DFT results

BaI3K [Pnma] | PET-OMat-S+D3(BJ) (machine-learned potential) | elastic Debye temperature 96.31 K
AlCrF5 [Immm] | DFT-PBEsol | density 3.473 g/cm³ | mean distance to the nearest neighbour 1.820 Å | lattice constant a 3.609 Å | lattice constant b 6.194 Å | lattice constant c 7.443 Å | mean distance from the Cr site to its 2 nearest neighbours 1.929 Å
CaCo2Li9 [P6/mmm] | DFT-PBEsol | energy of formation 0.28 eV/atom
O13Pb4Sb2Zr2 [Imm2], -3.6% uniaxial strain along [100] | PBE0@PBE | theoretical band gap 3.21 eV
SSeTi, freestanding sheet | PET-OMat-S (machine-learned potential) | energy of formation -1.09 eV/atom
Ni2PI [R-3m] | DFT-PBEsol | theoretical band gap 0.00 eV
O6Si2Sn [C2] | PET-OMAD-S (machine-learned potential) | bulk modulus 28 GPa
Co4Fe2InSi [R-3m], +3% biaxial strain in the (0001) plane, other dimensions held | DFT-PBE (remark: doubtful) | density of states within about 0.2 eV of the Fermi level 0.339 states/eV per atom | spin polarisation near the Fermi level 12.13 %